InBNAs (P3m1), 1 GPa by DFT (LDA) => electronic density of states near the Fermi level (within about 0.2 eV) 0.386 states/eV per atom